Simulation summary

compound; symmetry; functional; E_rel (reference: Cm ordering, 42% unlike pairs) [meV atom⁻¹]
monoclinic SnSi3Ge4; #9; DFT-PBE; -4.873